DFT results

According to r2SCAN, Sc4As2PS (Imma) has a density of states within about 0.4 eV of the Fermi level of 0.251 states/eV per atom and an energy of mixing from Sc4As3S and Sc4P3S in the Cmmm structure of 7 meV/atom.

According to HSE06, the neutral point defect V_Hf in Hf6NO (R-3) (32 atoms per supercell) has a density of states within about 0.4 eV of the Fermi level of 0.410 states/eV per atom.

According to HSE06, a neutral O interstitial in Co9B2Ge4 (I-42m) (30-atom cell) has a density of states within about 0.4 eV of the Fermi level of 0.171 states/eV per atom, a spin polarisation near the Fermi level of 11.81 %, a net spin moment of the cell of 20.16 μB and a largest spin moment on one atom of 1.522 μB.

According to PBEsol, the point defect Ag_Fe (site 1 of 6) in Fe6CoNi3 (P4mm) (8.33% Ag-doped) (remark: doubtful: it relaxed to a cell whose proportions differ from the given one's by over 8%) has a density of states within about 0.4 eV of the Fermi level of 1.057 states/eV per atom, a spin polarisation near the Fermi level of -28.65 %, a net spin moment of the cell of 34.57 μB and a largest spin moment on one atom of 2.724 μB.

According to r2SCAN, the neutral point defect V_Ge (next to 2 C) in Ge3C2 (Imm2) (30 atoms per supercell) has a density of states within about 0.4 eV of the Fermi level of 0.140 states/eV per atom.

At the PBEsol level, the neutral point defect V_Pt in CoPtNiSi6 (P3m1) (36 atoms per supercell) shows a density of states within about 0.4 eV of the Fermi level of 0.258 states/eV per atom.

According to r²SCAN+SOC, La2NiCuSi4 (C2) has a density of states within about 0.4 eV of the Fermi level of 0.298 states/eV per atom.

According to r²SCAN+rVV10+SOC, LaYCu2 (Fm-3m) has a density of states within about 0.4 eV of the Fermi level of 0.754 states/eV per atom.

According to HSEsol, IrRh4 (R-3m) has a density of states within about 0.4 eV of the Fermi level of 0.846 states/eV per atom.

According to HISS, Ni substituting for Co in SrCo2Al9 (P6/mmm) (1 in 4) has a density of states within about 0.4 eV of the Fermi level of 0.140 states/eV per atom.

At the PBEsol level, the point defect Sn_Sb (site 2 of 2) in Y6As2Sb3Bi (P-1) (site fraction 1/12) shows a density of states within about 0.4 eV of the Fermi level of 0.218 states/eV per atom.

At the r2SCAN level, Mo substituting for W in W2C (Pbcn) (1 in 16) shows a density of states within about 0.4 eV of the Fermi level of 0.465 states/eV per atom.